DFT results

r2SCAN predicts that Y$_2$CuSb$_4$ (space group P$\bar{4}$m2) has a volume per atom of 25 Å³/atom.

r2SCAN+U+rVV10 gives trirutile-type Al$_2$TeO$_6$ a ΔH$_f$ of -2.5 eV/atom.

r2SCAN predicts that ScFePd6 (space group P4/mmm) has a bulk modulus B of 172 GPa.

r2SCAN gives the point defect Na$_{i}$ in Ba$_3$Zr$_2$O$_7$ (space group I4/mmm) (remark: may include the filling of a band) an E$_b$ of one added Na atom of -2.68 eV and an intercalation voltage for one added Na atom of -2.68 V.

r2SCAN+U gives Co$_2$V$_2$O$_7$ (space group P2$_1$/c) a ΔH$_f$ of -2.0 eV/atom.

r2SCAN gives the (010) facet of Cu$_3$Mo$_2$O$_9$ (space group P$\bar{1}$) a surface energy of 0.5 J m-2.

the study of a defect (r2SCAN, against HSE06's band edges) gives the point defect Si$_{P}$ in ordered Ga$_{0.25}$Al$_{0.75}$P (space group P$\bar{4}$3m) a defect formation energy at mid-gap under the most favorable growth conditions of 1.39 eV.

r2SCAN gives Ho2Al3 (space group Fdd2) a modulus of rigidity of 48 GPa and an E of 118 GPa.

r2SCAN+U gives Ga$_2$V$_3$O$_8$ (space group C2/c) a crystal density of 4.98 g/cc and a decomposition energy (negative if stable) of 27 meV atom⁻¹.

r2SCANh predicts that Ge2Te3 (space group P-3) has a calculated direct band gap of 2.08 eV, a bandgap calculated with spin–orbit coupling (SOC) of 1.97 eV, a crystal density of 4.34 g/cc and a decomposition energy (negative if stable) of -17 meV atom⁻¹.

derived from r2SCAN, and from the RPA on the lowest face (on RPBE's orbitals, with r2SCAN's relaxation) predicts that Lu$_2$RhAl$_4$Si$_2$ (space group I4/mmm) has a product of shear modulus and interatomic spacing divided by the surface energy in the random phase approximation of 12.9.

RPA, on RPBE's structures gives the (0001) facet of RuIr (space group P$\bar{6}$m2) a CO adsorption energy (RPA) of -1.63 eV.

r2SCAN gives Cu2CdGeSe3S (space group Cm) a volume per atom of 22 Å³/atom.

r2SCAN predicts that La3RhIr (space group C2/m) has a volume per atom of 30 Å³/atom.

r2SCAN predicts that the (150) facet of AgBi$_5$Nb$_4$O$_{18}$ (space group Cm) has an adsorption energy of the undissociated H$_2$ molecule with the r²SCAN meta-GGA of -0.17 eV.

r2SCAN+rVV10 gives NaCl-type BaO a volume per atom of 21 Å³/atom.